Crystal	Symmetry	System	Method	Density of states within about 0.4 eV of the Fermi level [states/eV per atom]	Energy relative to the unstrained cell [meV/atom]	Shear stress [GPa]
NbWO4 (niobium tungsten oxide)	Pmn21	+4.5% shear deformation between [100] and [001]	PBEsol	0.417	8.312	5.215